{"compound": "amorphous SiO2 surface with an OH density of 4.1 nm⁻²", "system": "reaction O-H* + Si3H8 → O-SiH(SiH3)2* + H2, 1.45 nm² cell, gas at 10 Pa", "method": "transition-state theory on r²SCAN+rVV10", "remark": "this method missed its lab check on sticking probabilities; one patch of a glass that a learned potential made; the slab has a lower form", "base-10 logarithm of the per-site net rate in s⁻¹ at 150 °C, assuming no competing reactions": -11.9, "base-10 logarithm of the per-site net rate in s⁻¹ at 250 °C, assuming no competing reactions": -9.9, "base-10 logarithm of the per-site net rate in s⁻¹ at 350 °C, assuming no competing reactions": -8.5, "base-10 logarithm of the per-site net rate in s⁻¹ at 450 °C, assuming no competing reactions": -7.5}
{"compound": "amorphous Si3N4 with 4.3 NH2 and 4.3 NH per nm²", "system": "reaction [C2H3O2]* + HfCp2Me2 → Me* + [C2H3O2]Hf(C5H5)2Me (HfCp2Me2 = bis(cyclopentadienyl)dimethylhafnium) at a full inhibitor layer of acetic acid (bound by AcOH + NH2* → C2H3O2* + NH3; 4.3 per nm²), 1.16 nm² cell, gas at 10 Pa", "method": "transition-state theory on r²SCAN+rVV10", "remark": "not checked against measurements; from a constrained structure, not a true saddle; its edge-sharing tetrahedra may be unusually reactive; one patch of a glass that a learned potential made; other bonds change too; the slab has a lower form; the true top may be higher; with estimated vibrations", "base-10 logarithm of the per-site net rate in s⁻¹ at 150 °C, assuming no competing reactions": -23.8, "base-10 logarithm of the per-site net rate in s⁻¹ at 250 °C, assuming no competing reactions": -19.8, "base-10 logarithm of the per-site net rate in s⁻¹ at 350 °C, assuming no competing reactions": -17.1}
{"compound": "Cu2O(100) model of the Cu native oxide, with 5.6 bridging OH sites per nm²", "system": "reaction Ru(PhEt)(Et-chd) → Ru(PhEt)* + Et-chd (Ru(PhEt)(Et-chd) = (1-ethyl-1,4-cyclohexadiene)(ethylbenzene)ruthenium), 1.43 nm² cell, gas at 10 Pa", "method": "transition-state theory on HSE06-D3(BJ)//r²SCAN+rVV10", "remark": "r2SCAN+rVV10 missed its lab check on sticking probabilities; a higher saddle may lie on the way; a lower path may exist; crowded by its periodic images; with estimated vibrations", "base-10 logarithm of the per-site net rate in s⁻¹ at 150 °C, assuming no competing reactions": -17.3, "base-10 logarithm of the per-site net rate in s⁻¹ at 250 °C, assuming no competing reactions": -14.1, "base-10 logarithm of the per-site net rate in s⁻¹ at 350 °C, assuming no competing reactions": -12.2, "base-10 logarithm of the per-site net rate in s⁻¹ at 450 °C, assuming no competing reactions": -10.9}
{"compound": "amorphous Al2O3 surface with an OH density of 7.2 nm⁻²", "system": "reaction O-H* + Ta(NMe2)5 → O-Ta(NMe2)4* + HNMe2 (Ta(NMe2)5 = pentakis(dimethylamido)tantalum), 1.11 nm² cell, gas at 10 Pa", "method": "transition-state theory on optB88-vdW//r²SCAN+rVV10", "remark": "r2SCAN+rVV10 missed its lab check on sticking probabilities; crowded by its periodic images; includes a rearrangement of the surface; one patch of a glass that a learned potential made; other bonds change too; the slab has a lower form", "base-10 logarithm of the per-site net rate in s⁻¹ at 150 °C, assuming no competing reactions": 4.1, "base-10 logarithm of the per-site net rate in s⁻¹ at 250 °C, assuming no competing reactions": 4.1, "base-10 logarithm of the per-site net rate in s⁻¹ at 350 °C, assuming no competing reactions": 4.0, "base-10 logarithm of the per-site net rate in s⁻¹ at 450 °C, assuming no competing reactions": 4.0}
{"compound": "clean TiN(100)", "system": "reaction RuCp2 → C10H9Ru* + H* (by C-H scission, with the H going to the surface's N; RuCp2 = bis(cyclopentadienyl)ruthenium) at a full inhibitor layer of butylphosphonic acid (bound by BuPO3H2 → PC4H10O3* + ½ H2; 5.6 per nm²), less one molecule per cell,, 1.78 nm² cell, gas at 10 Pa", "method": "transition-state theory on rev-vdW-DF2//r²SCAN+rVV10", "remark": "not checked against measurements; a structure isn't fully relaxed; from a constrained structure, not a true saddle; the final products' energy is unknown; with estimated vibrations", "base-10 logarithm of the per-site net rate in s⁻¹ at 150 °C, assuming no competing reactions": -54.9, "base-10 logarithm of the per-site net rate in s⁻¹ at 250 °C, assuming no competing reactions": -44.3, "base-10 logarithm of the per-site net rate in s⁻¹ at 350 °C, assuming no competing reactions": -37.1}
{"compound": "bare W(110)", "system": "reaction Ta(NtBu)(NMe2)3 → C10H26N4Ta* + H* (by C-H scission; Ta(NtBu)(NMe2)3 = (tert-butylimido)tris(dimethylamido)tantalum) at a full inhibitor layer of aniline (bound by aniline → C6H6N* + ½ H2; 2.0 per nm²), 1.48 nm² cell, gas at 10 Pa", "method": "transition-state theory on r²SCAN+rVV10", "remark": "not checked against measurements; assumes that the H is carried off; with estimated vibrations", "base-10 logarithm of the per-site net rate in s⁻¹ at 150 °C, assuming no competing reactions": 2.3, "base-10 logarithm of the per-site net rate in s⁻¹ at 250 °C, assuming no competing reactions": 0.6, "base-10 logarithm of the per-site net rate in s⁻¹ at 350 °C, assuming no competing reactions": -0.6}
{"compound": "pristine Cu(111)", "system": "reaction MoOF4 → MoOF3* + F*, 0.88 nm² cell, gas at 10 Pa", "method": "transition-state theory on r²SCAN+rVV10", "remark": "this method missed its lab check on sticking probabilities; the product can fall back, so it assumes a further step that takes 1 s; the saddle may be that of another motion", "base-10 logarithm of the per-site net rate in s⁻¹ at 150 °C, assuming no competing reactions": -5.7, "base-10 logarithm of the per-site net rate in s⁻¹ at 250 °C, assuming no competing reactions": -5.2, "base-10 logarithm of the per-site net rate in s⁻¹ at 350 °C, assuming no competing reactions": -6.2, "base-10 logarithm of the per-site net rate in s⁻¹ at 450 °C, assuming no competing reactions": -7.0}
{"compound": "Si(100)-(2×1):Cl with one Cl per dimer atom", "system": "reaction BCl3 → BCl2* + Cl* (opening one of the surface's Si-Si bonds), 1.18 nm² cell, gas at 10 Pa", "method": "transition-state theory on optB88-vdW//r²SCAN+rVV10", "remark": "r2SCAN+rVV10 missed its lab check on sticking probabilities; the product can fall back, so it assumes a further step that takes 1 s", "base-10 logarithm of the per-site net rate in s⁻¹ at 150 °C, assuming no competing reactions": -31.1, "base-10 logarithm of the per-site net rate in s⁻¹ at 250 °C, assuming no competing reactions": -27.4, "base-10 logarithm of the per-site net rate in s⁻¹ at 350 °C, assuming no competing reactions": -25.0, "base-10 logarithm of the per-site net rate in s⁻¹ at 450 °C, assuming no competing reactions": -23.2}